When Sb_{Sn} in Br₆Cs₂HgSn (space group Fm3̄m) (1 in 4) is calculated with r2SCAN meta-GGA, the unit-cell parameter a is 11.41 Å and the average distance from the dopant site to its 6 nearest neighbors is 2.787 Å. We ran r2SCAN meta-GGA on Al_{Ti} in S₄SnTi (space group I4̄) (1 in 5) and found that its unit-cell parameter a is 5.595 Å, its c-axis length is 10.16 Å, its average distance from the dopant site to its 4 nearest neighbors is 2.252 Å and its change in average atomic volume is -1.343 %. We ran r2SCAN meta-GGA on Bi₄MgO₈ (space group P1̄) and found that its unit-cell parameter a is 6.262 Å, its unit cell dimension b is 6.270 Å and its c-axis length is 6.453 Å. When a (001)-cut slab of Sc₂Y₃ (about 8 Å thick ({11-21} on the underlying hexagonal axes)) is calculated with DFT (PBEsol), the unit-cell parameter a is 5.994 Å, the unit cell dimension b is 6.408 Å, the average nearest-neighbor distance is 3.163 Å and the thickness between the outermost atoms is 6.932 Å. We ran r2SCAN meta-GGA on Zn_{Al} in AlCuIn (space group Ima2) (12.5% Zn) and found that its unit-cell parameter a is 5.086 Å, its unit cell dimension b is 6.404 Å, its c-axis length is 6.255 Å, its average distance from the dopant site to its 7 nearest neighbors is 2.789 Å and its change in average atomic volume is -0.124 %. When ScHf2Al9 (space group P4/mmm) is calculated with r2SCAN meta-GGA, the unit-cell parameter a is 4.070 Å and the c-axis length is 12.21 Å. We ran r2SCAN meta-GGA on Si_{Sb} in AgCuSb (space group P4/nmm) (1 in 8) and found that its unit-cell parameter a is 4.181 Å, its c-axis length is 6.312 Å, its average distance from the dopant site to its 9 nearest neighbors is 2.654 Å and its change in average atomic volume is -2.267 %. When C_{N} in pyrite-type GeN₂ (space group Pa3̄) (1 in 16) is calculated with r2SCAN meta-GGA, the unit-cell parameter a is 4.703 Å, the mean nearest-neighbor distance dNN of the dopant site is 1.423 Å and the change in average atomic volume is 1.286 %. We ran r2SCAN meta-GGA on Sn_{Bi} (site 1 of 2) in BiO₂ (space group Pnna) (1 in 16) and found that its unit-cell parameter a is 5.751 Å, its unit cell dimension b is 11.97 Å, its c-axis length is 5.133 Å, its average distance from the dopant site to its 6 nearest neighbors is 2.146 Å and its change in average atomic volume is -1.265 %. We ran r2SCAN meta-GGA on Si_{C} (site 4 of 4) in C₈Ta₇V (space group P1̄) (1 in 16) and found that its unit-cell parameter a is 3.169 Å, its unit cell dimension b is 5.481 Å, its c-axis length is 10.48 Å, its average distance from the dopant site to its 6 nearest neighbors is 2.426 Å and its change in average atomic volume is 2.893 %. We ran r2SCAN meta-GGA on W substituting for Ti in ScTiNi4Al2 (space group P4/mmm) (1 in 4) and found that its unit-cell parameter a is 4.190 Å, its c-axis length is 5.954 Å, its average distance from the dopant site to its 8 nearest neighbors is 2.494 Å and its change in average atomic volume is 0.260 %. We ran r2SCAN meta-GGA on AgAlAu₄Zn₂ (space group R3̄m) and found that its unit-cell parameter a is 4.488 Å and its c-axis length is 22.37 Å.